First-principles data

- WOF4(ads) → WOF3(ads) + F(ads) on WSi2(112) (tetragonal, Si termination, I precoverage 5.6 nm⁻²), slab area 1.24 × 10⁻¹⁴ cm² per cell: harmonic transition-state theory on optB88-vdW//rev-vdW-DF2 (remark: the same calculation in rev-vdW-DF2 missed its lab check on clean surfaces' barriers; the surface itself rearranges; the layer has a lower arrangement that the search missed; the layer rearranges into a higher form than its reference, and a lower one may exist; may include a further rebuilding of the surface; may be too fast, as any rise to the separated fragments isn't counted) log10 of the forward rate coefficient in s⁻¹ at 200 °C 1.1, log10 of the forward rate coefficient in s⁻¹ at 300 °C 3.0, log10 of the forward rate coefficient in s⁻¹ at 400 °C 4.4